First-principles data

With r2SCAN+rVV10, we obtain for the silver interstitial (Ag_i) in Hg2In4Sn2SeS11 [C2/m] (remark: may include the filling of a band) a binding energy of a single interstitial Ag atom of 0.12 eV.

Calculations on the silver interstitial (Ag_i) in magnesium cadmium selenide (MgCdSe2) [P-4m2] with r2SCAN+rVV10 (remark: in a cell of 12 atoms, may include the filling of a band) yield a binding energy of a single interstitial Ag atom of -2.18 eV.

With r2SCAN+rVV10, we obtain for the silver interstitial (Ag_i) in Cd9Te7Se2 [F-43m] (remark: may include the filling of a band) a binding energy of a single interstitial Ag atom of 0.01 eV.

Calculations on the silver interstitial (Ag_i) in magnesium cadmium telluride (MgCd2Te3) [Cc] with r2SCAN+rVV10 (remark: may include the filling of a band) yield a binding energy of a single interstitial Ag atom of -2.02 eV.